Simulation summary

Compound & Symmetry & Case & Functional & Ionization potential [eV] & experiment \\
\hline
periclase (MgO) & - & (001) surface plane, film 4.2 angstroms in thickness & HSE06@PBE & 6.53 & MgO (Fm-3m): ionisation energy 9.1 eV (UPS) \\
MgCdZn2O4 & Amm2 & (010) surface, 8.0 Å film & HSE06 & 5.55 & - \\